crystal; space group; system; functional; cell volume per atom [Å³ per atom]
Hg4S3Te; I-42m; +2.4% equibiaxial strain in (001); Stillinger-Weber (force field); 27.5